Calculated properties

- InGeS<sub>3</sub> (P-31m, trigonal): r2SCAN+D3(BJ) average electron effective mass 0.20 m_0
- FrCs<sub>2</sub>NbO<sub>4</sub> (I-42m, tetragonal): DFT-PBEsol average electron effective mass 0.44 m_0
- CdCl<sub>2</sub> (R-3m, rhombohedral), two-dimensional (2D) nanosheet, number of layers: 5: r2SCAN+D3(BJ) average electron effective mass 0.38 m_0
- CsYSnCl<sub>6</sub> (P312, trigonal): DFT-HSE06 average electron effective mass 1.95 m_0